vdW-DF-cx gives the (112̄0) CaVB₄ surface (P6/mmm) (film thickness 9.1 Å) an electronic DOS in a window of about ±0.2 eV centered on the Fermi energy of 0.355 states/eV per atom.
AM05 gives ZrCr₃Mo₃P₄ (P6̄m2) a magnetic moment of 0.0 μB/atom.
DFT-HSE06 gives K₄H₃Cl (Cmmm) a calculated largest spacing between adjacent energy levels near the Fermi level of 4.719 eV and a calculated energy gap between occupied and unoccupied states of 4.719 eV.
DFT (LDA) predicts that Li₂MnBr₂Cl₂ (Pmm2) (remark: doubtful: it includes the strain energy of another functional's geometry) has a ΔEf of -1.5 eV per atom.